Simulation summary

## Ba2TiPbO6 (space group P4/mmm)
r²SCAN results
remark: doubtful: it includes the strain energy of another functional's geometry
formation energy from the elements: -2.64 eV per atom

## Pt3IrGe2Si2 (space group Pm)
GGA-PBEsol results
formation energy from the elements: -0.63 eV per atom

## cubic WO3
GGA-PBEsol results
remark: doubtful: it includes the strain energy of another functional's geometry
formation energy from the elements: -2.16 eV per atom
lab value: formation enthalpy -843 kJ/mol (ReO3 type)

## TaTi3Si4 (space group Pmmm)
PET-OMat-S (machine-learned potential) results
formation energy from the elements: -0.46 eV per atom

## LiSrZrNbO6 (space group F-43m)
SevenNet-l3i5 (machine-learned potential) results
formation energy from the elements: -2.77 eV per atom

## ReMo3Se8 (space group Imm2)
r2SCAN+rVV10 results
remark: doubtful: it includes the strain energy of another functional's geometry
formation energy from the elements: -0.59 eV per atom

## MgHgCrF6 (space group P4_2nm)
PBE+U results
formation energy from the elements: -2.76 eV per atom

## MgSn3O4 (space group P4mm)
optB88-vdW results
formation energy from the elements: -1.78 eV per atom

## Ag2CuSn (space group I-4m2)
AM05 results
formation energy from the elements: 0.05 eV per atom

## TaTiSi4 (space group Amm2)
MS2 results
remark: doubtful: it includes the strain energy of another functional's geometry
formation energy from the elements: -0.28 eV per atom

## Mg3Ni2O6 (space group R-3c)
PBE+U results
formation energy from the elements: -1.94 eV per atom

## ordered Ge0.875Si0.125 (space group Amm2)
MACE-MPA-0 (machine-learned potential) results
formation energy from the elements: 0.00 eV per atom

## ordered Sn0.25Ge0.75Te (space group Cm)
GGA-PBEsol results
formation energy from the elements: -0.14 eV per atom

## GdAlO3 (space group P3m1)
SevenNet-0 (machine-learned potential) results
formation energy from the elements: -2.95 eV per atom
lab value: GdAlO3 (perovskite, Pnma): formation enthalpy -1785 kJ/mol (298 K)

## Pb2ZrSnO6 (space group P4/mmm)
revPBE results
remark: doubtful: it includes the strain energy of another functional's geometry
formation energy from the elements: -1.75 eV per atom

## PbSnO2Se (space group I4mm)
SevenNet-l3i5 (machine-learned potential) results
remark: doubtful: it relaxed to a cell whose proportions differ from the given one's by over 8%
formation energy from the elements: -0.91 eV per atom